First-principles data

Crystal & Symmetry & System & Functional & Result \\
\hline
Sc4GeS3 & I4/mmm & (100) surface, 13.1 Å film & SOGGA & DOS within ~0.2 eV of E_F 0.409 states/eV per atom \\
MnPd3Ga2 & P4/mmm & (110) surface, 4.4 Å film & DFT (PBEsol) & DOS within ~0.2 eV of E_F 0.512 states/eV per atom; maximum site-projected spin moment 4.015 Bohr magnetons \\
(1 1 0)-oriented tetragonal Ba5Mg4Ga surface & P4/mmm & 8.8 Å film & SG4 & DOS within ~0.2 eV of E_F 1.124 states/eV per atom \\
(11-20)-oriented rhombohedral Ba2PtGa surface & R3m & 6.7 Å film & r2SCAN+D3(BJ)-ATM & DOS within ~0.2 eV of E_F 1.058 states/eV per atom \\